Compound  Case  Functional  Remark  Result
Y in place of Hf at the 180° domain wall on (110) in polar orthorhombic (Pca21) Hf0.5Zr0.5O2  with the tetragonal pattern reversed and the polar layers in register, cations ordered in planes that alternate along c, charge -1, defect at (0, 0, 0) of the non-polar parent's cell, one defect per 74 Å² of wall, wall moving with oxygen crossing the cation plane  r2SCAN on r2SCAN+rVV10 geometries  not checked against measurements; depends on the cell's width; uncorrected for its images' field, which can attract the wall  highest overall climb for the wall to pass the defect (easier direction) 0.337 eV; highest overall climb for the wall to pass the defect (harder direction) 0.380 eV
180° domain wall on (110) in ferroelectric orthorhombic Pca2_1 HfO₂ with Y substituted for Hf at the wall  with the tetragonal pattern reversed and the polar layers in register, charge -1, defect at (0, 0, 0) of the non-polar parent's cell, one defect per 73 Å² of wall, wall moving with oxygen crossing the cation plane  r2SCAN+rVV10  not checked against measurements; depends on the cell's width; uncorrected for its images' field, which can attract the wall  highest overall climb for the wall to pass the defect (easier direction) 0.319 eV; highest overall climb for the wall to pass the defect (harder direction) 0.368 eV
Si substituting for Hf at a (011)-oriented head-to-tail 90° domain wall in ferroelectric orthorhombic HfO₂ (Pca21)  b↔c twin (a,c,b), q = 0, defect at (0.5, 0.5, 0) of nonpolar parent cell, DW area 74 Å²/defect, O stays in its cation tetrahedron on DW motion  r2SCAN+rVV10  not checked against measurements; the wall slides freely from some places; only estimated from the clean wall's barrier  highest overall climb for the wall to pass the defect (easier direction) 1.060 eV; highest overall climb for the wall to pass the defect (harder direction) 1.066 eV
Sc_Al–Sc_Al pair at the 180° (213̄0) domain wall in wurtzite AlN  IDB* wall with one kink per 2.5 unit cells, moving by kink propagation, q = 0, defect sites (0.333, 0.667, 0) and (-0.667, 0.667, 0) in the non-polar parent cell, wall area per defect 82 Å²  r2SCAN+rVV10  not checked against measurements  highest overall climb for the wall to pass the defect (easier direction) 1.129 eV; highest overall climb for the wall to pass the defect (harder direction) 1.171 eV; barrier for the same area of wall without the defect 1.025 eV
B in place of Al paired with Sc in place of Al at the 180° domain wall on (11-20) in wurtzite AlN  the armchair inversion boundary, charge 0, defect at (0.333, 0.667, 0) and (-0.333, 0.333, -0.5) of the non-polar parent's cell, one defect per 107 Å² of wall, wall moving held flat  HSE06 on r2SCAN+rVV10 geometries  not checked against measurements  highest overall climb for the wall to pass the defect (easier direction) 2.123 eV; highest overall climb for the wall to pass the defect (harder direction) 2.219 eV; barrier for the same area of wall without the defect 2.017 eV